First-principles data

When a (110)-oriented surface of Li₂EuGeS₄ [#121] (half a plane of Li termination above S, from the bulk band edges) is calculated with HSE, the EA is 2.74 eV. When a (10-10)-oriented surface of Ca₃Fe₃SbSi₂O₁₄ [#150] (O termination above Ca, from the bulk band edges) is calculated with HSE, the EA is 4.41 eV. We ran HSE on a (001)-oriented surface of AgTaF₆ [#132] (half a plane of Ag termination above 2 F, from the bulk band edges) and found that its EA is 2.99 eV. When a (110)-oriented surface of brannerite-type CuV₂O₆ [#12] (O termination above O and V, from the bulk band edges) is calculated with r²SCAN, the EA is 6.04 eV. When the (10-14) surface of HgCdS2 [R3m] (ending in half a plane of HgCd over 2 S, from the bulk band edges) is calculated with HSE, the EA is 4.88 eV. When a (100)-oriented surface of ZnSnP₂ [#115] (half a plane of SnP termination above ZnP, from the bulk band edges) is calculated with r²SCAN, the EA is 4.35 eV. Experimentally, ZnSnP2 (chalcopyrite, I-42d) has an electron affinity of 4.25 eV. When the (001) surface of TlSn2Br5 [I4/mcm] (ending in half a plane of Sn2Br over 2 Br, from the bulk band edges) is calculated with r2SCAN+rVV10, the EA is 3.38 eV. We ran r²SCAN on a (100)-oriented surface of BaGd₂O₄ [#227] (half a plane of Ba termination above 2 O, from the bulk band edges) and found that its EA is 0.63 eV.